zincblende gallium nitride | r2SCAN | r2SCAN λep at a hole doping of 0.05 h⁺/atom 0.156 | logarithmic average frequency of the Eliashberg function α²F(ω) from r2SCAN with 0.05 doped holes per atom 36.8 meV | r2SCAN superconducting transition temperature from anisotropic theory with 0.05 holes per atom 0.0 K | superconducting critical temperature Tc at a hole concentration of 0.05 per atom in r2SCAN 0.0 K
defect chalcopyrite cadmium gallium telluride | r2SCAN | r2SCAN λep at a hole doping of 0.05 h⁺/atom 0.31 | logarithmic average frequency of the Eliashberg function α²F(ω) from r2SCAN with 0.05 doped holes per atom 7.9 meV | r2SCAN superconducting transition temperature from anisotropic theory with 0.05 holes per atom 0.0 K | superconducting critical temperature Tc at a hole concentration of 0.05 per atom in r2SCAN 0.0 K
Ag3PTe4 (Pmn21) | r2SCAN | r2SCAN λep at a hole doping of 0.05 h⁺/atom 0.395 | logarithmic average frequency of the Eliashberg function α²F(ω) from r2SCAN with 0.05 doped holes per atom 4.8 meV | r2SCAN superconducting transition temperature from anisotropic theory with 0.05 holes per atom 0.2 K | superconducting critical temperature Tc at a hole concentration of 0.05 per atom in r2SCAN 0.2 K
orthorhombic Ag3AsSe4 (Pmn2_1, No. 31) | r2SCAN | r2SCAN λep at a hole doping of 0.05 h⁺/atom 0.307 | logarithmic average frequency of the Eliashberg function α²F(ω) from r2SCAN with 0.05 doped holes per atom 8.1 meV | r2SCAN superconducting transition temperature from anisotropic theory with 0.05 holes per atom 0.0 K | superconducting critical temperature Tc at a hole concentration of 0.05 per atom in r2SCAN 0.0 K